DFT results

Formula; Space group; Functional; Remark; Result
film of hexagonal Co(0001) on TaNi2(001); -; r²SCAN+rVV10; -; "interfacial work of separation 4.29 J/m2; d_min (film–substrate) 2.28 Å; ΔΦ (Co relative to TaNi2) -0.244 eV"
Cu3VS4(100) on ZnO(11-20); -; r²SCAN+rVV10 with HSE06 band edges; -; "barrier height for holes going from Cu3VS4 to ZnO 0.684 eV; barrier height for electrons going from ZnO to Cu3VS4 0.164 eV"
Pb(001) bonded to HfO2(001) (baddeleyite structure); -; r²SCAN+rVV10 with HSE06 band edges; -; E_c − E_F at the interface 1.47 eV
CaCl2(100) on B4C(010); -; r²SCAN+rVV10 with HSE06 band edges; -; "barrier height for holes going from CaCl2 to B4C -2.20 eV; barrier height for electrons going from B4C to CaCl2 1.06 eV"
film of YPt2(110) on cubic GeTe(111), fit 2; -; r²SCAN+rVV10; -; "d_min (film–substrate) 2.47 Å; interface dipole Δ -0.412 eV"
P63/mmc MoSe2(0001) on Pnma SrCO3(001); -; r²SCAN+rVV10 with HSE06 band edges; -; "barrier height for holes going from MoSe2 to SrCO3 0.561 eV; barrier height for electrons going from SrCO3 to MoSe2 -4.44 eV"
interface of In0.125Al0.625Ga0.25N with GaN on GaN(10−10); -; HSE06 + SOC; this method failed a lab check: barrier for holes; barrier height for holes going from In0.125Al0.625Ga0.25N to GaN -0.242 eV
YCoSi2; Cmcm; DFT (r2SCAN); -; compression modulus 133 GPa
P63/m Si3N4(10-10) on P21/c Ba2Bi2O5(10-1), fit 2; -; r²SCAN+rVV10 with HSE06 band edges; -; "barrier height for holes going from Si3N4 to Ba2Bi2O5 0.603 eV; barrier height for electrons going from Ba2Bi2O5 to Si3N4 3.67 eV"
Mo(110) bonded to Ta-ended TaN(0001) (ε-TaN structure); -; r²SCAN+rVV10; -; "interfacial work of separation 5.88 J/m2; interfacial work of adhesion (bounded above by 2γ of the metal) 5.88 J/m2; contact angle θ 41.9 °; equilibrium interfacial distance d_0 2.24 Å"
Bi12GeO20(110) contacted by YSi(010); -; r²SCAN+rVV10 with HSE06 band edges; this method failed a lab check: a barrier's change between two metals on one substrate; "E_c − E_F at the interface 0.441 eV; E_F − E_v at the interface 2.93 eV"
P-6m2 WN(10-10) on P42/mnm MnO2(100); -; r²SCAN+rVV10; -; "d_min (film–substrate) 1.93 Å; interface dipole Δ -1.92 eV"